Computed values

Sb2Se2Te, sheet, under +1.5% of biaxial strain in its plane by HSE03 (remark: doubtful) → CBM depth below vacuum 4.5 eV
zinc(II) selenide, film with its surfaces parallel to the (110) planes, about 10 Å thick by DFT-PBEsol → CBM depth below vacuum 3.9 eV
hafnium dioxide (100) in P42/nmc, No. 137, 3.6 Å film by rSCAN → CBM depth below vacuum 2.0 eV [observed: HfO2 (phase not stated): electron affinity = 2.7 eV]
ordered Sc0.6In0.4N, film with its surfaces parallel to the (100) planes, about 9 Å thick ({211} on the underlying cubic axes), with Ga for the outermost Sc by DFT-PBEsol → CBM depth below vacuum 4.6 eV
HfSSe in P-3m1, No. 164, two-dimensional structure, 3 layers by PBE0@PBE → CBM depth below vacuum 4.4 eV
In3As2Sb (11-20) in P3m1, No. 156, 8.8 Å film by DFT-HSE06 → CBM depth below vacuum 3.8 eV
SnGe5 (110) in C2/m, No. 12, 7.9 Å film, hydrogen-capped by DFT-PBE → CBM depth below vacuum 3.5 eV
BaAg2TiSe4 (001) in I222, No. 23, 8.4 Å film by DFT (LDA) → CBM depth below vacuum 4.5 eV
alpha-quartz silicon dioxide (0001) in P3221, No. 154, 12.7 Å film by DFT-PBEsol → CBM depth below vacuum 4.6 eV [observed: SiO2 (amorphous): electron affinity = 0.9 eV (298 K)]
Na2HCl, film with its surfaces parallel to the (11-20) planes, about 7 Å thick ({110} on the underlying cubic axes) by DFT-PBEsol → CBM depth below vacuum 1.5 eV
Sr2ZrTiO6 (100) in I4/m, No. 87, 8.5 Å film by DFT-PBE → CBM depth below vacuum 3.1 eV
BiSb3Se2Te4 in Cm, sheet, 1 layer by r2SCAN+D4 → CBM depth below vacuum 4.2 eV
InGa2As3 (010) in Imm2, No. 44, 6.2 Å film by HSE03 → CBM depth below vacuum 4.8 eV
zincblende Si0.5Ge0.5 (110) in F-43m, No. 216, 15.7 Å film, hydrogen-capped by PBE0@PBE → CBM depth below vacuum 3.0 eV
α-lead monoxide in P4/nmm, No. 129, two-dimensional structure, 4 layers by HSE06@PBE → CBM depth below vacuum 2.6 eV
ordered Sn0.5Ge0.5O2 (001) in P-421m, No. 113, 12.2 Å film by DFT-PBE → CBM depth below vacuum 5.7 eV
CuPt-type In0.5Ga0.5P (11-20), 4.1 Å film by PBEsol+D3(BJ) → CBM depth below vacuum 3.7 eV
Sr2HfZrO6 in P21/c, (001) surface, 11.7 Å film by DFT-PBEsol → CBM depth below vacuum 2.2 eV
Si2CGe in Pmn21, (100) surface, 3.4 Å film by DFT-PBE → CBM depth below vacuum 4.1 eV
AsSbI6 in R3, No. 146, two-dimensional structure, 2 layers by PBEsol+D3(BJ) → CBM depth below vacuum 3.8 eV
rock-salt KCl in Fm-3m, (001) surface, 12.5 Å film by DFT-PBEsol → CBM depth below vacuum 1.2 eV [observed: KCl (Fm-3m): electron affinity = 0.4 eV]
germanium monoarsenide, two-dimensional structure by revPBE → CBM depth below vacuum 3.7 eV
BiSbSe2Te in R3m, No. 160, two-dimensional structure, 2 layers by PBE+D3(BJ) (remark: doubtful) → CBM depth below vacuum 4.3 eV
Cs2SnBr2I4 (110) in Imm2, No. 44, 6.9 Å film by RPBE → CBM depth below vacuum 4.9 eV
boron monophosphide (11-20) in R-3m, No. 166, 8.1 Å film by DFT-PBE → CBM depth below vacuum 5.0 eV
Sr2PH in P3m1, (11-20) surface, 6.6 Å film by DFT-HSE06 → CBM depth below vacuum 1.9 eV
LiGaS2, (11-20) film, about 8 Å thick (on the ordered crystal's own axes), with O for the outermost S by PBE0@PBE → CBM depth below vacuum 2.8 eV
Cd2AsBr (11-20) in P3m1, No. 156, 8.9 Å film by DFT-HSE06 → CBM depth below vacuum 4.0 eV
O3-NaCoO2 in R-3m, (11-20) surface, 10.1 Å film by DFT-r2SCAN → CBM depth below vacuum 3.1 eV
Ge3Si2C (100) in Imm2, No. 44, 9.1 Å film by PW91 → CBM depth below vacuum 4.7 eV
CsCdBr3 in P63/mmc, (10-10) surface, 6.6 Å film by DFT-PBE → CBM depth below vacuum 2.6 eV
LiScTe4 (001) in P21/c, No. 14, 3.5 Å film by DFT-PBEsol → CBM depth below vacuum 4.6 eV